DFT results

1. magnesium calcium zinc chloride Mg₄CaZnCl₁₂, atomically thin sheet: r2SCAN mean nearest-neighbour (NN) spacing 2.503 Å, height difference Δz between the highest and lowest atoms 2.825 Å, unit-cell parameter a 7.381 Å, unit cell dimension b 9.752 Å, average nearest-neighbor distance around Ca (CN = 6) 2.690 Å, average nearest-neighbor distance around Zn (CN = 6) 2.488 Å
2. niobium tungsten vanadium oxide Nb₂WVO₈ (space group No. 35), (010) surface, 10.2 Å thick film: SevenNet-l3i5 (machine-learned potential) (remark: not the ground state) surface energy 0.69 J/m²
3. B1 LiCl, (110) surface, 3.6 Å thick film: PBE conduction band minimum below the vacuum level 1.79 eV
4. IrCo3Si4 (space group R3), neutral Ir vacancy, 32-atom cell, from the pure elements: r2SCAN ΔEf 1.64 eV